A neutral Sc-on-Y antisite in Y2Sc3InN6 (P2/m) (24-atom cell, from the pure elements) was studied in MS2 (remark: doubtful: it includes the strain energy of another functional's geometry), where its defect formation energy equals -0.45 eV.
The (001) surface of Ti2ZnO (Cmcm) (6.2 Å film) was studied in HSE06, where its work function equals 3.55 eV.